Simulation summary

[r²SCAN] SiO2 on Si(001) (model 2), Si dangling bond (backed by three Si, a centre of the Pb family) with added H near the interface, 1.3 Å into the Si from interface 2 (remark: one site in one model; a lower structure may be missing; the same calculation in HSE06 missed its lab check): binding energy (positive if bound) relative to interstitial H 7.0 Å into the Si (Fermi level at the VBM of Si) = 2.11 eV, binding energy (positive if bound) relative to interstitial H 7.0 Å into the Si (Fermi level at mid-gap of Si) = 2.48 eV, binding energy (positive if bound) relative to interstitial H 7.0 Å into the Si (Fermi level at the CBM of Si) = 2.16 eV